- 2H-InCuO2, 3 GPa: PBE computed smallest valence-to-conduction band gap at the same k-point 0.677 eV
- WTe2, sheet, +0.5% biaxial strain in its plane: optB86b-vdW electron affinity 3.80 eV
- Mn3AgN (space group P-4m2), +2% biaxial strain parallel to (001): PBEsol lattice strain Δd/d0 of the (001) planes -1.088 %
- CdMg4O5 (space group I-4m2), -2.4% biaxial strain in the (001) plane: PBEsol static k value 6.9